Au2Ag7 in P-31m was studied in r²SCAN, where its calculated band gap equals 0.00 eV.

A neutral Co monovacancy (v_Co) in V4Fe3Co in P4/mmm (32-site supercell, all Δμ = 0 relative to the elemental phases) was studied in PBEsol, where its defect formation energy equals 1.55 eV.